Simulation summary

Crystal, Space group, System, Theory, Remark, Result
ZrInTe, P4/nmm, -, r2SCAN meta-GGA, -, length of lattice vector a 4.035 angstrom; unit-cell parameter c 8.967 angstrom
InAl3As4, P3m1, -, HSE06 hybrid DFT, -, computed band-gap energy 1.92 eV
Sc₃RhNi₂Ge₃, Amm2, -, PET-OMat-S (machine-learned potential), -, volume per atom 16.0 Å³ per atom
KTlAu₂Te₂, P3̄m1, "neutral Au vacancy, 24-atom supercell", optB88-vdW, -, density of states N(E) averaged over approximately EF ± 0.4 eV 0.191 states/eV per atom
K₂Zn₃O₄, C2/c, "neutral O vacancy (site 1 of 2), 36-atom cell, chemical potentials of the pure elements", DFT (PBEsol), -, energy of formation 3.75 eV
PdGaO₂, R3̄m, "(112̄0) surface plane, slab thickness = 8.8 Å", r2SCAN meta-GGA, -, work function φ 4.67 eV
LaCu₄Ga₆, P6̄m2, "neutral La-on-Cu antisite defect (8-fold site), 33-atom supercell", r2SCAN meta-GGA, -, average outward breathing displacement of the defect's nearest neighbours 0.287 angstrom; maximum host-atom displacement 0.785 angstrom
Mn₂Cr₃AlSe₈, R3̄m, "neutral Mn vacancy, 28-atom supercell", r2SCAN meta-GGA, -, average outward breathing displacement of the defect's nearest neighbours -0.034 angstrom; maximum host-atom displacement 0.163 angstrom
ordered MoS₀.₂₅SeTe₀.₇₅, Cm, "neutral Se vacancy (site 2 of 4), 24-atom cell, chemical potentials of the pure elements", vdW-DF2, doubtful: it includes the strain energy of another functional's geometry, energy of formation 2.36 eV
ordered Cd₀.₄Zn₀.₆Se₀.₄Te₀.₆, Cm, "(010) surface plane, slab thickness = 6.4 Å", HSE06 hybrid DFT, -, CBM depth below vacuum 3.44 eV
La₂NiPtO₆, C2/m, "Fe atom occupying a Ni lattice site, substituted fraction x = 1/4", DFT (PBEsol), not the ground state, computed E_gap (HOMO-LUMO) 0.000 eV
Ga6N3P2As, Pm, -, r²SCAN+D4, -, density of states N(E) averaged over approximately EF ± 0.4 eV 0.026 states/eV per atom
Y2NiSi2, -, "(001) film, about 9 Å thick (on the ordered crystal's own axes), with Lu for the outermost Y", DFT (PBEsol), -, computed band-gap energy 0.00 eV
Ag5InSn2, I4/mmm, "Si substituting for In, 1 in 4", BEEF-vdW, -, density of states N(E) averaged over approximately EF ± 0.4 eV 0.319 states/eV per atom
ordered In₀.₇₅Ga₀.₂₅P₀.₂₅Sb₀.₇₅, R3m, "(112̄0) surface plane, slab thickness = 8.8 Å", HISS, doubtful: it includes the strain energy of another functional's geometry, γ_surf 0.48 J/m2
Rh₃Cu, I4/mmm, "neutral Cu-on-Rh antisite defect (site 1 of 2), 32-atom supercell", r2SCAN meta-GGA, -, density of states N(E) averaged over approximately EF ± 0.4 eV 1.174 states/eV per atom